First-principles data

Within HSE06, a B-vacancy complex (VSi–BSi) in diamond cubic Si (Fd-3m) (in its lowest form at each charge) (remark: it may have changed its form) is found to have a thermodynamic transition level (+1/0) relative to the valence band maximum, uniaxial stress along [110] giving -1% strain, energetically preferred orientation of 0.082 eV.